Computed values

a free-standing (111) film of 6 cation layers cut from polar orthorhombic (Pca21) HfO2, polar axis c, with 1 × (OH⁻ added on the positive face and H⁺ added on the negative face), doped with 1 Al for Hf and 1 interstitial H per 45 Å² cell, dopants in the outermost cation layer at the polarization's positive face | PBEsol on r²SCAN+rVV10 geometries (remark: the same calculation in r2SCAN+rVV10 missed its lab check) | segregation energy E_seg relative to the slab centre (negative = favourable) -1.379 eV per Al